Simulation summary

| Crystal | Case | Functional | Remark | Result |
|---|---|---|---|---|
| amorphous In-Ga oxide (In:Ga = 3:1) | H on metal at interstitial H (charge -1) | DFT-r2SCAN | such values missed their lab check, which had only other elements; a learned potential made the glass; some sites aren't minima in HSE06; some sites include a lasting rearrangement of the glass; most sites probably have a lower form | ²H nuclear quadrupole coupling constant C_Q (mean absolute value, 16 sites) 0.064 MHz; minimum magnitude of the ²H quadrupolar coupling constant C_Q over 16 sites 0.032 MHz; max abs(C_Q) for ²H over 16 sites 0.110 MHz; 1σ spread in the magnitude of C_Q(²H) across 16 sites 0.020 MHz |
| a-In–Ga–Zn–O with cation ratio In:Ga:Zn = 1:2:1 | H on metal at an O vacancy holding one H (charge -1; with two electrons trapped on metals) | HSE06 on r²SCAN geometries | such values missed their lab check, which had only other elements; a learned potential made the glass; some sites may ionize in a larger cell; some sites aren't minima in HSE06; some sites include a lasting rearrangement of the glass; most sites are probably less stable than at charge +1 | ²H nuclear quadrupole coupling constant C_Q (mean absolute value, 12 sites) 0.071 MHz; minimum magnitude of the ²H quadrupolar coupling constant C_Q over 12 sites 0.030 MHz; max abs(C_Q) for ²H over 12 sites 0.092 MHz; 1σ spread in the magnitude of C_Q(²H) across 12 sites 0.018 MHz |
| a-In–Ga–Zn–O with cation ratio In:Ga:Zn = 2:3:1 | H on metal at an O vacancy holding one H (charge +1) | DFT-r2SCAN | such values missed their lab check, which had only other elements; a learned potential made the glass; some sites include a lasting rearrangement of the glass | ²H nuclear quadrupole coupling constant C_Q (mean absolute value, 6 sites) 0.078 MHz; minimum magnitude of the ²H quadrupolar coupling constant C_Q over 6 sites 0.062 MHz; max abs(C_Q) for ²H over 6 sites 0.100 MHz; 1σ spread in the magnitude of C_Q(²H) across 6 sites 0.016 MHz |
| amorphous Ga-Zn oxide (Ga:Zn = 1:1) | H on metal at an O vacancy holding one H (charge -1; with two electrons trapped on metals) | DFT-r2SCAN | such values missed their lab check, which had only other elements; a learned potential made the glass; most sites are probably less stable than at charge +1 | ²H nuclear quadrupole coupling constant C_Q (mean absolute value, 6 sites) 0.068 MHz; minimum magnitude of the ²H quadrupolar coupling constant C_Q over 6 sites 0.049 MHz; max abs(C_Q) for ²H over 6 sites 0.090 MHz; 1σ spread in the magnitude of C_Q(²H) across 6 sites 0.015 MHz |
| a-In–Ga–Zn–O with cation ratio In:Ga:Zn = 3:2:1 | H on metal at an O vacancy holding one H (charge -1; with two electrons trapped on metals) | HSE06 on r²SCAN geometries | such values missed their lab check, which had only other elements; a learned potential made the glass; most sites may ionize in a larger cell; some sites include a lasting rearrangement of the glass; most sites are probably less stable than at charge +1 | ²H nuclear quadrupole coupling constant C_Q (mean absolute value, 6 sites) 0.060 MHz; minimum magnitude of the ²H quadrupolar coupling constant C_Q over 6 sites 0.024 MHz; max abs(C_Q) for ²H over 6 sites 0.089 MHz; 1σ spread in the magnitude of C_Q(²H) across 6 sites 0.021 MHz |
| a-InGaZnO4 | hydroxyl's H at an O vacancy holding two H (charge +2) | HSE06 on r²SCAN geometries | such values missed their lab check, which had only other elements; a learned potential made the glass; some sites aren't minima in HSE06; some sites include a lasting rearrangement of the glass | ²H nuclear quadrupole coupling constant C_Q (mean absolute value, 15 sites) 0.220 MHz; minimum magnitude of the ²H quadrupolar coupling constant C_Q over 15 sites 0.101 MHz; max abs(C_Q) for ²H over 15 sites 0.313 MHz; 1σ spread in the magnitude of C_Q(²H) across 15 sites 0.067 MHz; mean abs(C_Q) for ²H over the 4 sites whose O is coordinated to 1 In + 1 Ga 0.170 MHz; size of the quadrupole coupling C_Q of ²H (mean over the 3 sites where its O is bonded to 1 In, 1 Ga and 1 Zn) 0.248 MHz |
| amorphous In2O3 | hydroxyl's H at an O vacancy holding two H (charge +2) | DFT-r2SCAN | such values missed their lab check, which had only other elements; a learned potential made the glass | ²H nuclear quadrupole coupling constant C_Q (mean absolute value, 4 sites) 0.273 MHz; minimum magnitude of the ²H quadrupolar coupling constant C_Q over 4 sites 0.257 MHz; max abs(C_Q) for ²H over 4 sites 0.288 MHz; 1σ spread in the magnitude of C_Q(²H) across 4 sites 0.015 MHz |
| a-In–Ga–Zn–O with cation ratio In:Ga:Zn = 4:2:3 | H on metal at interstitial H (charge -1) | DFT-r2SCAN | such values missed their lab check, which had only other elements; a learned potential made the glass; some sites include a lasting rearrangement of the glass; most sites probably have a lower form | ²H nuclear quadrupole coupling constant C_Q (mean absolute value, 23 sites) 0.056 MHz; minimum magnitude of the ²H quadrupolar coupling constant C_Q over 23 sites 0.033 MHz; max abs(C_Q) for ²H over 23 sites 0.074 MHz; 1σ spread in the magnitude of C_Q(²H) across 23 sites 0.012 MHz; size of the quadrupole coupling C_Q of ²H (mean over the 8 sites where it's bonded to 2 In) 0.057 MHz; size of the quadrupole coupling C_Q of ²H (mean over the 5 sites where it's bonded to 1 In and 1 Zn) 0.064 MHz |
| a-In–Ga–Zn–O with cation ratio In:Ga:Zn = 2:1:1 | hydroxyl's H at an O vacancy holding two H (charge +2) | LAK on r²SCAN geometries | such values missed their lab check, which had only other elements; a learned potential made the glass; some sites include a lasting rearrangement of the glass | ²H nuclear quadrupole coupling constant C_Q (mean absolute value, 7 sites) 0.232 MHz; minimum magnitude of the ²H quadrupolar coupling constant C_Q over 7 sites 0.174 MHz; max abs(C_Q) for ²H over 7 sites 0.291 MHz; 1σ spread in the magnitude of C_Q(²H) across 7 sites 0.044 MHz |
| amorphous gallium-zinc oxide (1:5 Ga:Zn) | H on metal at an O vacancy holding one H (charge -1; with two electrons trapped on metals) | HSE06 on r²SCAN geometries | such values missed their lab check, which had only other elements; a learned potential made the glass; some sites may ionize in a larger cell; most sites are probably less stable than at charge +1 | ²H nuclear quadrupole coupling constant C_Q (mean absolute value, 6 sites) 0.060 MHz; minimum magnitude of the ²H quadrupolar coupling constant C_Q over 6 sites 0.040 MHz; max abs(C_Q) for ²H over 6 sites 0.098 MHz; 1σ spread in the magnitude of C_Q(²H) across 6 sites 0.022 MHz |
| amorphous indium-zinc oxide (1:3 In:Zn) | hydroxyl's H at interstitial H (charge -1; with two electrons trapped on metals) | LAK on r²SCAN geometries | such values missed their lab check, which had only other elements; a learned potential made the glass; most sites may ionize in a larger cell; some sites include a lasting rearrangement of the glass; most sites are probably less stable than at charge +1 | ²H nuclear quadrupole coupling constant C_Q (mean absolute value, 16 sites) 0.215 MHz; minimum magnitude of the ²H quadrupolar coupling constant C_Q over 16 sites 0.085 MHz; max abs(C_Q) for ²H over 16 sites 0.295 MHz; 1σ spread in the magnitude of C_Q(²H) across 16 sites 0.059 MHz; mean abs(C_Q) for ²H over the 8 sites whose O is coordinated to 1 In + 2 Zn 0.215 MHz; size of the quadrupole coupling C_Q of ²H (mean over the 3 sites where its O is bonded to 3 Zn) 0.207 MHz |
| amorphous gallium-zinc oxide (5:1 Ga:Zn) | H on metal at an O vacancy holding one H (charge +1) | HSE06 on r²SCAN geometries | such values missed their lab check, which had only other elements; a learned potential made the glass; some sites include a lasting rearrangement of the glass | ²H nuclear quadrupole coupling constant C_Q (mean absolute value, 6 sites) 0.082 MHz; minimum magnitude of the ²H quadrupolar coupling constant C_Q over 6 sites 0.061 MHz; max abs(C_Q) for ²H over 6 sites 0.109 MHz; 1σ spread in the magnitude of C_Q(²H) across 6 sites 0.016 MHz |
| a-In–Ga–Zn–O with cation ratio In:Ga:Zn = 1:4:1 | H on metal at an O vacancy holding two H (charge 0) | DFT-r2SCAN | such values missed their lab check, which had only other elements; a learned potential made the glass | ²H nuclear quadrupole coupling constant C_Q (mean absolute value, 4 sites) 0.080 MHz; minimum magnitude of the ²H quadrupolar coupling constant C_Q over 4 sites 0.069 MHz; max abs(C_Q) for ²H over 4 sites 0.097 MHz; 1σ spread in the magnitude of C_Q(²H) across 4 sites 0.013 MHz |
| amorphous In-Ga-Zn oxide (In:Ga:Zn = 10:1:1) | hydroxyl's H at interstitial H (charge +1) | DFT-r2SCAN | such values missed their lab check, which had only other elements; a learned potential made the glass; some sites aren't minima in HSE06; some sites include a lasting rearrangement of the glass | ²H nuclear quadrupole coupling constant C_Q (mean absolute value, 15 sites) 0.235 MHz; minimum magnitude of the ²H quadrupolar coupling constant C_Q over 15 sites 0.121 MHz; max abs(C_Q) for ²H over 15 sites 0.282 MHz; 1σ spread in the magnitude of C_Q(²H) across 15 sites 0.049 MHz; size of the quadrupole coupling C_Q of ²H (mean over the 4 sites where its O is bonded to 2 In) 0.257 MHz; mean abs(C_Q) for ²H over the 4 sites whose O is coordinated to 2 In + 1 Zn 0.225 MHz |
| a-In–Ga–Zn–O with cation ratio In:Ga:Zn = 5:1:6 | H on metal at an O vacancy holding two H (charge 0) | LAK on r²SCAN geometries | such values missed their lab check, which had only other elements; a learned potential made the glass; some sites include a lasting rearrangement of the glass | ²H nuclear quadrupole coupling constant C_Q (mean absolute value, 8 sites) 0.058 MHz; minimum magnitude of the ²H quadrupolar coupling constant C_Q over 8 sites 0.038 MHz; max abs(C_Q) for ²H over 8 sites 0.087 MHz; 1σ spread in the magnitude of C_Q(²H) across 8 sites 0.018 MHz |
| amorphous indium-gallium oxide (1:5 In:Ga) | hydroxyl's H at interstitial H (charge -1; with two electrons trapped on metals) | DFT-r2SCAN | such values missed their lab check, which had only other elements; a learned potential made the glass; some sites include a lasting rearrangement of the glass; most sites are probably less stable than at charge +1 | ²H nuclear quadrupole coupling constant C_Q (mean absolute value, 8 sites) 0.232 MHz; minimum magnitude of the ²H quadrupolar coupling constant C_Q over 8 sites 0.153 MHz; max abs(C_Q) for ²H over 8 sites 0.304 MHz; 1σ spread in the magnitude of C_Q(²H) across 8 sites 0.050 MHz |